[r2SCAN meta-GGA] Hf₆IrTe₂ in P6̄2m: V_zz at the Ir nucleus = 29.2 ×10²¹ V/m², EFG asymmetry parameter η at the Ir site = 0.00, modulus of the iridium nuclear quadrupole coupling e²Qq/h = 576 MHz, highest pure quadrupole resonance frequency of iridium = 288 MHz